{"formula": "gas-phase ligand exchange via proton transfer InCl₃ + HN(CH₃)₂ → In(N(CH₃)₂)Cl₂ + HCl", "xc": "ωB97X-D3(BJ)", "In-N bond length in the first product (bond formed by the reaction) [Å]": 1.98, "Mayer bond order of the new In-N bond in the first product": 1.10, "Hirshfeld atomic charge of indium in product 1 [e]": 0.66, "length of the newly formed H–Cl bond in the second product [Å]": 1.28, "Mayer bond order of the new H-Cl bond in the second product": 0.99}